Computed values

Within r2SCAN, Ac1 Bi1 Se1 [#139] is found to have a hyperbolic window width ΔE of 1.72 eV, a C* (CIE L*C*h) of 17, a L* of 60, an a* (CIE 1976 L*a*b*) of 17, a b* value of 3 and a plasma energy (minimum over polarisation directions) of 0.23 eV.
Within r2SCAN, Au2 P3 [#12] is found to have a hyperbolic window width ΔE of 0.00 eV, a C* (CIE L*C*h) of 1, a L* of 73, an a* (CIE 1976 L*a*b*) of -1, a b* value of 0.00 and an α_sol (flat surface) of 57 %.